Calculated properties

Calculations on yttrium orthoscandate (YScO3) (P2/m) with PBE yield a computed bandgap energy of 3.52 eV. When YScO3 (amorphous) is measured, the band gap is 6.0 eV (film).
With RPBE, we obtain for epsilon-tantalum(III) nitride (P-62m) (+1.6% uniaxial strain along [0001], other dimensions held) a mean density of states in a window of roughly ±0.2 eV centred on EF of 0.096 states/eV per atom.
Calculations on In3GaTe2Se2 (P3m1) with PET-OMAD-S+D3(BJ) (machine-learned potential) yield a bulk modulus of 34 GPa.
Calculations on CoFeMg3O6 (R-3c) with PBE+U yield an atomic volume of 10.1 Å³/atom.
Calculations on AlTi2Co (R3m) with PBE yield a mean magnitude of the group velocity on the Fermi surface of 1.991 10⁵ m/s, an electron spin polarization in an energy window around EF of -13.28 %, a max. atomic spin moment ms of 0.354 μB, an unscreened plasma energy averaged over polarisation directions of 2.893 eV, an ab-plane unscreened plasma frequency of 3.155 eV and an unscreened plasma frequency along c of 2.280 eV.
With LDA, we obtain for cobalt monophosphide (CoP) (Fm-3m) a mean density of states in a window of roughly ±0.2 eV centred on EF of 0.895 states/eV per atom, a mean magnitude of the group velocity on the Fermi surface of 4.485 10⁵ m/s and a structural energy difference relative to the Pnma form of 593.9 meV atom⁻¹.
Calculations on WTi3Si2Ta2 (Pm) with MACE-MPA-0 (machine-learned potential) yield a bulk modulus of 155 GPa.
With PBE, we obtain for Nb3MoCo12 (P4/mmm) (+1% biaxial strain in the (001) plane) a mean density of states in a window of roughly ±0.4 eV centred on EF of 1.037 states/eV per atom, a total energy per atom referenced to zero strain of 2.690 meV atom⁻¹ and a mean in-plane normal stress in the tension-positive convention of 3.772 GPa.
Calculations on a two-dimensional (2D) nanosheet of TiZr2S3Se3 with HSE06 (remark: doubtful) yield an ionization energy of 6.17 eV.
Calculations on MnNi2 (I4/mmm) (on the lattice of VNi2) with PBE yield a mean nearest-neighbor separation of 2.479 Å and a Mn-site bond length averaged over the 10 nearest neighbours of 2.499 Å.
Calculations on CuAg3Co2 (P2/m) (at 3 GPa) with PBEsol yield a length of lattice vector a of 4.720 Å, a length of lattice vector b of 2.639 Å, a cell parameter along the c axis of 6.564 Å, a calculated density of 10.27 g/cm^3, a mean nearest-neighbor separation of 2.567 Å and a min. Co–1NN distance of 2.455 Å.
With PET-MAD-S 1.6+D3(BJ) (machine-learned potential), we obtain for CuAuBrI (P3m1) a min. optical phonon freq. at Γ (imag. as negative) of -72.06 1/cm.